Calculated properties

| Crystal | Space group | Theory | Result |
|---|---|---|---|
| RbMgAuS2 | Cmme | r²SCAN+rVV10 | field gradient Vzz (Rb) 1.87 ×10²¹ V/m²; field gradient's asymmetry (Rb) 0.15; quadrupole coupling size (Rb) 6.04 MHz; highest NQR line (Rb) 3.03 MHz; field gradient Vzz (Mg) 1.49 ×10²¹ V/m²; field gradient's asymmetry (Mg) 0.03 |
| tetragonal WRh₆Sb | P4/mmm | r2SCAN meta-GGA | permittivity at 633 nm (ε1) -0.62; permittivity at 633 nm (ε2) 54 |
| monoclinic CaMnBr₄ | C2/m | r²SCAN+U+rVV10 | Curie Weiss temperature 0.32 K |
| orthorhombic YAg₂ | Imma | r2SCAN meta-GGA | reflectance (450 nm) 51 %; reflectance (550 nm) 63 %; reflectance (633 nm) 73 %; reflectance (650 nm) 74 % |
| tetragonal V₄FeRh₄ | I4/mmm | r2SCAN meta-GGA | elastic constant (C11) 273 GPa; elastic constant (C12) 207 GPa; elastic constant (C13) 193 GPa; elastic constant (C33) 281 GPa; elastic constant (C44) 125 GPa; elastic constant (C66) 45.3 GPa |
| TiAl | I41/amd | r2SCAN meta-GGA | unscreened plasma energy of free electrons 2.95 eV; least unscreened plasma energy over polarisations 2.86 eV; lowest plasmon 16.56 eV; sunlight absorbed by an opaque piece 43 %; daylight through a 10 nm film 21 %; width of hyperbolic range 0.00 eV |
| orthorhombic LuMn₂O₅ | Pbam | r²SCAN+U | electron density of states mass 4.4 m_e; effective density of conduction states at 300 K 2.3e+20 per cm³; distance to the next conduction band of its spin 0.00 eV; hole mass 7.1 m_e; hole density of states mass 7.1 m_e; effective density of valence states at 300 K 4.7e+20 per cm³ |
| SrGeSe3 | P21/c | r2SCAN meta-GGA | r2SCAN gap without the coupling 0.86 eV |
| trigonal RaMg₂As₂ | P3̄m1 | r²SCAN+rVV10 | electrons per atom (filled shells, As 4s) 1.8; band centre from the valence band top (filled shells, As 4s) -9.50 eV; electrons per atom (filled shells, As 4p) 5.0; band centre from the valence band top (filled shells, As 4p) -1.49 eV |
| orthorhombic Ba₂Pd₂Sn | Fdd2 | HSE06 hybrid DFT | computed band gap 0.00 eV |
| monoclinic CuPdTe₃ | P2₁/m | HSE06 hybrid DFT | computed band gap with spin-orbit coupling 0.00 eV |
| rhombohedral Nb₂Fe₃Zn | R3̄m | r2SCAN meta-GGA | field gradient Vzz (Nb) 0.81 ×10²¹ V/m²; field gradient's asymmetry (Nb) 0.00; quadrupole coupling size (Nb) 6.25 MHz; highest NQR line (Nb) 1.04 MHz; field gradient Vzz (Fe) -4.95 ×10²¹ V/m²; field gradient's asymmetry (Fe) 0.12 |
| hexagonal LaSc₃ | P6̄m2 | r2SCAN meta-GGA | plasma frequency 2.55 eV; rms Fermi velocity 2.51 ×10⁵ m/s; resistivity times mean free path 21.4 ×10⁻¹⁶ Ω m²; lowest plasma frequency 1.29 eV; highest plasma frequency 2.99 eV; resistivity times mean free path along best axis 16.0 ×10⁻¹⁶ Ω m² |
| triclinic TiV₅ | P1̄ | r2SCAN meta-GGA | states at the Fermi level per eV per atom of its element (Ti 3d) 0.89; states at the Fermi level per eV per atom of its element (V 3d) 0.87 |
| orthorhombic Sr₄Ag₃Zn | Pmm2 | r2SCAN meta-GGA | interband ε2 (3 eV) 3.8; interband ε2 (5 eV) 2.5 |
| C17H13N3O6 | P-1 | r²SCAN+rVV10 | mean Bader basin volume (C) 9.9 Å³; mean Bader basin volume (H) 6.4 Å³; mean Bader basin volume (O) 16.7 Å³; mean Bader basin volume (N) 7.0 Å³ |
| tetragonal Cr₂FePd₉ | P4/mmm | r2SCAN meta-GGA | log moment slope with log volume 0.47; hydrostatic bulk modulus 172 GPa |
| cubic Ba₂CaTeO₆ | Fm3̄m | r2SCAN meta-GGA | elastic constant (C11) 229 GPa; elastic constant (C12) 61.9 GPa; elastic constant (C44) 64.4 GPa |
| tetragonal BaCu₄Ga₄ | I4/m | r2SCAN meta-GGA | interband ε2 (3 eV) 13; interband ε2 (5 eV) 6.0 |
| monoclinic Mg₁₇PtAl₁₁ | Cm | r2SCAN meta-GGA | resistivity times mean free path along worst axis 21.3 ×10⁻¹⁶ Ω m² |
| cubic Laves phase YNi₂ | - | r2SCAN meta-GGA | colour CIELAB (L*) 83; colour CIELAB (a*) -1; colour CIELAB (b*) 8; colour CIELAB (C*) 8 |
| Hf3VFe4 | P4/mmm | r2SCAN meta-GGA | resistivity times mean free path along worst axis 19.0 ×10⁻¹⁶ Ω m²; spin polarisation of current 38 % |
| tetragonal MnPdZn₂ | I4/mmm | r2SCAN meta-GGA | volume 14.2 Å³ per atom |
| tetragonal Eu₂TeF₂ | I4/mmm | r²SCAN + SOC | spin magnetisation 1.47 T |
| orthorhombic Ti₆IrAl | Amm2 | r2SCAN meta-GGA | mean Bader basin volume (Ti) 13.4 Å³; mean Bader basin volume (Ir) 29.2 Å³; mean Bader basin volume (Al) 20.6 Å³ |
| trigonal Ba₃CaGe₂O₈ | P3̄m1 | r²SCAN + SOC | valence spin splitting 0.00 meV; valence spin splitting coefficient α 0.00 eV Å; conduction spin splitting 0.00 meV; conduction spin splitting coefficient α 0.00 eV Å |
| monoclinic MgZnV₂O₆ | Cm | r²SCAN+U | elastic constant (C11) 152 GPa; elastic constant (C12) 83.2 GPa; elastic constant (C13) 54.1 GPa; elastic constant (C22) 194 GPa; elastic constant (C23) 108 GPa; elastic constant (C33) 153 GPa |
| tetragonal Ag₉Au₂Sn | P4/mmm | r2SCAN meta-GGA | shear modulus 24.8 GPa; Young's modulus 69.0 GPa; Poisson ratio 0.39; density 11.5 g/cm³; hydrostatic bulk modulus 104 GPa; universal anisotropy index 1.3 |
| orthorhombic Mg₃Mn₂O₈ | Cmce | r²SCAN+U shifted to the HSE06 gap | refractive index at long wavelengths 2.09; electronic permittivity 4.38; refractive index at 589 nm 2.20; birefringence at long wavelengths 0.064; birefringence at 589 nm 0.079; onset of direct absorption at 1 per μm 2.92 eV |
| orthorhombic LaPdPt | Imma | r2SCAN meta-GGA | permittivity at 633 nm (ε1) -1.2; permittivity at 633 nm (ε2) 23 |
| monoclinic Fr₂CrH₄F₁₀ | P2₁/c | r²SCAN+U | magnetisation 0.090 T |
| rhombohedral La₃ZrAl₈ | R3m | r2SCAN meta-GGA | nearest neighbours (Al–Al) 2.75 Å; nearest neighbours (Zr–Al) 3.22 Å; nearest neighbours (La–Al) 3.25 Å |